First-principles data

Calculations on a (010)-oriented Ge2MoSi2W surface [Amm2] (t_film = 9.2 Å) with LDA yield a calculated E_gap of 0.00 eV.

Calculations on a (010)-oriented Hg2MgTe3 surface [Cc] (t_film = 13.7 Å) with HSE06 yield a calculated E_gap of 1.51 eV.

With r2SCAN+rVV10, we obtain for a (10-10)-oriented CCoZr surface [P-62m] (t_film = 5.1 Å) a calculated E_gap of 0.00 eV.

Calculations on Ge3Mn2PdSc3 [Amm2] with HSE03 (remark: not the ground state) yield a calculated E_gap of 0.00 eV.